First-principles data

the reaction SiI2(CH3)2* → SiI(CH3)2* + I* on Mo(110) was studied in RPBE//rev-vdW-DF2 (remark: not checked against measurements), where its reaction energy (each species adsorbed separately) equals -0.16 eV.